| compound | symmetry | functional | remark | result |
|---|---|---|---|---|
| LaYbNiN | Cmcm | r2SCAN meta-GGA | - | density 8.47 g/cm³; energy above competing phases 28 meV/atom; cohesive energy 4.75 eV/atom; states at Fermi level 0.88 per eV per atom |
| FeNi8Cu6 | P-3m1 | r2SCAN meta-GGA | the magnetic order is undecided | magnetic moment 0.00 μB per atom |
| Ba4TiBi4 | P42/nmc | r²SCAN+rVV10 | - | shear modulus 15 GPa; Young's modulus 39 GPa |
| Sc₅SiTe₅ | C2/m | r²SCAN+rVV10 | - | calculated band gap 0.00 eV |